DFT results

[r2SCAN] In7GaGe7O24(CO4) (space group P1, #1): formation energy from the elements = -1.76 eV atom⁻¹
[r2SCAN+rVV10] GdIn7Se20 (space group P1, #1) (remark: the magnetic order is undecided): net magnetic moment μ = 0.25 μ_B/atom
[r2SCAN] Sc4Nb4F27 (space group P-1, #2) (remark: the magnetic order is undecided): maximum on-site magnetic moment = 0.78 μ_B, energy change from FM to the most stable non-FM ordering = -1 meV per magnetic atom
[r2SCAN+rVV10] Cs2MgH4 (space group I4/mmm): net magnetic moment μ = 0.00 μ_B/atom